Q: What does r²SCAN + Kubo-Greenwood on PBEsol geometries give for Ir35Al65 with an amorphous structure (rapidly cooled from the melt, vibrations excluded) (remark: this method missed its lab check on glasses; a learned potential made the glass)?
A: The residual resistivity is 239 μΩ·cm.

Q: What does r²SCAN ΔSCF on r²SCAN+rVV10 geometries give for a C atom (bonded to 3 H and C; 2.9 Å above the adsorbate-free surface's top heavy atom) of intact adsorbed acetone on bare C54-TiSi2(001) (coverage 0.64 per nm²) (remark: not checked against measurements; the thin slab distorts; the surface is metastable, as it has a lower form)?
A: The core-level C 1s binding-energy shift (relative to C bonded to 3 H and C in gaseous acetone, after adding the adsorbate-free surface's work function) is -2.30 eV, the initial-state part of the C 1s shift (relative to C bonded to 3 H and C in gaseous acetone, after adding the adsorbate-free surface's work function) is 0.04 eV and the final-state (screening) part of the C 1s shift (relative to C bonded to 3 H and C in gaseous acetone, after adding the adsorbate-free surface's work function) is -2.34 eV.

Q: What does r²SCAN+rVV10 on rescaled rev-vdW-DF2 geometries give for Zn-doped Pd(100) (one substitutional dopant, site 3.9 Å below the surface) (remark: the same calculation in rev-vdW-DF2 missed its lab check on pure metals)?
A: The substitution energy of Zn for Pd relative to bulk Zn and bulk Pd is -1.58 eV.

Task: estimate the r²SCAN+rVV10 result for the reaction MoOCl3* + H2 → MoHOCl2* + HCl on amorphous SiO2 with 4.1 OH nm⁻² after the reaction O-H* + MoOCl4 → O-MoOCl3* + HCl (1.45 nm² surface unit cell) (remark: not checked against measurements; one patch of a glass that a learned potential made; the slab has a lower form).
Answer: ΔE‡ (from the adsorbed state) 1.24 eV, energy of the transition state with respect to the separated reactants 1.21 eV, ΔEr for forming the adsorbed products from the non-interacting reactants 0.65 eV, reaction energy from the separated reactants to the separated products 1.04 eV and E_des of the gaseous product 0.39 eV

Task: estimate the scalar-relativistic PBE0 result for a single gas-phase pair of neutral Si and Cd atoms (lowest state identified, atoms colliding head-on, vs. initial relative kinetic energy) (remark: not checked against measurements).
Answer: distance of closest approach at 1 eV 1.971 Å, distance of closest approach at 3 eV 1.815 Å, distance of closest approach at 10 eV 1.563 Å, distance of closest approach at 30 eV 1.294 Å, distance of closest approach at 100 eV 1.015 Å and distance of closest approach at 300 eV 0.786 Å

Q: What does ωB97M-V//ωB97X-D3(BJ) give for the dissociation of gaseous Rh(O2CH)2⁻ into Rh(O2CH) and O2CH⁻ (remark: not checked against measurements)?
A: The 0 K dissociation energy is 2.46 eV.

Q: What does ωB97M-V/C-PCM//B3LYP-D4 give for the aqueous reaction HCl + S(GeH3)(GeH2OH) → GeH2Cl(OH) + SH(GeH3) (undissociated molecules at 1 mol/L in pure water, no explicit solvent) (remark: checked against only a few measurements)?
A: The free-energy change ΔG from reactants to products at 25 °C is -29.2 kJ mol⁻¹.

Q: What does LAK + Landauer transport give for the MnP-type NiSi(010)/12.3 N atoms per nm²/MnP-type NiSi(010) junction (layers listed bottom to top, close-packed directions aligned) (remark: the same calculation in r2SCAN missed its lab check on sharp joins of pure metals; an idealized interface; a lower structure may exist)?
A: The specific resistance is 5.45 fΩ m², the R̄ is 75.1 % and the specific Landauer conductance (per unit area) is 0.1379 ×10¹⁵ S/m².

Task: estimate the RPBE + transition-state theory with r²SCAN vibrations result for cubic Al2Ca (space group Fd-3m) (stoichiometric composition) (remark: the same calculation in r2SCAN missed its lab check on diffusion in compounds; a lower path may exist).
Answer: diffusion activation energy Q of Ca for net transport, not tracer diffusion, at 300 °C 1.93 eV, log10 of the mass-transport (non-tracer) diffusion coefficient of Ca in cm²/s at 100 °C -28.1, log10 of the mass-transport (non-tracer) diffusion coefficient of Ca in cm²/s at 300 °C -19.0 and log10 of the mass-transport (non-tracer) diffusion coefficient of Ca in cm²/s at 400 °C -16.5

Task: estimate the RPBE//rev-vdW-DF2 result for an adlayer of NH2 on Ru(0001) (1.02 nm² cell).
Answer: integral formation energy per adsorbate at 1.0 nm⁻², NH3(g)/H2(g) references -0.18 eV, integral formation energy per adsorbate at 3.9 nm⁻², NH3(g)/H2(g) references -0.11 eV, integral formation energy per adsorbate at 7.9 nm⁻², NH3(g)/H2(g) references -0.08 eV, integral formation energy per adsorbate at 9.8 nm⁻², NH3(g)/H2(g) references 0.14 eV, integral formation energy per adsorbate at 11.8 nm⁻², NH3(g)/H2(g) references 0.27 eV and integral formation energy per adsorbate at 12.8 nm⁻², NH3(g)/H2(g) references 0.45 eV

Q: What does harmonic transition-state theory on optB88-vdW//rev-vdW-DF2 give for the reaction C6H6* → CHCHCHCHCHCH* on Mo(110) (remark: the same calculation in rev-vdW-DF2 missed its lab check on barriers)?
A: The log10(kf/s⁻¹) at 200 °C is 2.1, the log10(kf/s⁻¹) at 300 °C is 4.0, the log10(kf/s⁻¹) at 400 °C is 5.3, the base-10 logarithm of the reverse reaction rate constant in s⁻¹ at 300 °C is 2.3 and the log10 of the probability of reaction per surface impingement from the gas at 300 °C is 0.0.

Task: estimate the harmonic transition-state theory on optB88-vdW//rev-vdW-DF2 result for dissociation of adsorbed CH into adsorbed C and H atoms on the N/Ti-terminated TiN(100) surface (remark: the same calculation in rev-vdW-DF2 missed its lab check on barriers).
Answer: log10(kf/s⁻¹) at 200 °C -0.1, log10(kf/s⁻¹) at 300 °C 2.3, log10(kf/s⁻¹) at 400 °C 4.0 and log₁₀(k_−1/s⁻¹), reverse step, per site with θ = 1 for each reacting adsorbate, T = 300 °C 9.1

Task: estimate the HSE06 + one-dimensional multiphonon theory result for the complex formed by an oxygen monovacancy and a hydrogen interstitial in B4 zinc oxide (spin-polarized, total moment 0 μB at charge state +3 and 1 μB at charge state +2, not the lowest-energy structure but a metastable one at charge state +3) (remark: one charge is never the lowest (negative U); the pair isn't bound at some charges; one vibration describes it poorly; from an extrapolated curve; near or past the s-wave limit, so it only shows fast capture; such values missed their lab check badly, and real capture can be far faster).
Answer: electron capture cross section by direct multiphonon emission at 300 K for the defect in charge state +3 1.7e-11 cm², electron capture cross section by direct multiphonon emission at 150 K for the defect in charge state +3 3.7e-11 cm², electron capture cross section by direct multiphonon emission at 450 K for the defect in charge state +3 1e-11 cm², electron trapping coefficient at 300 K via direct multiphonon emission, trap charge state +3 prior to capture 0.00039 cm³/s and Ea of the electron capture cross section around 300 K, defect initially in charge state +3 -0.03 eV

Q: What does optB86b-vdW on r²SCAN geometries give for Ag migration by the vacancy mechanism in WSi2 (space group I4/mmm) (on W's site, paired with a vacancy of W) (remark: not checked against measurements; may not be converged with the cell's size)?
A: The vacancy–solute binding energy, positive for attraction is 0.37 eV.

Q: What does HSE06+rVV10 on r²SCAN+rVV10 geometries give for one W atom on free-standing graphene with a divacancy whose 4 rim atoms are each terminated by one H (remark: the same calculation in r2SCAN+rVV10 missed its lab check; a lower state that displaces an atom of the sheet isn't counted)?
A: The binding energy at the most stable site, relative to the free atom (positive = bound) is 0.82 eV and the energy of the lowest-energy site referenced to the adatom on the pristine sheet is -0.27 eV.

Q: What does rev-vdW-DF2 give for a supported Pt_3 cluster on bare GaAs(110) (lowest energy found, reactions with the surface allowed) (remark: the same calculation in r2SCAN+rVV10 missed its lab check; it reacts with the surface, and a lower structure may well be missing)?
A: The island binding energy per atom with respect to well-separated adatoms (> 0 if bound) is 0.63 eV and the E_f/atom, referenced to the bulk metal is 0.27 eV.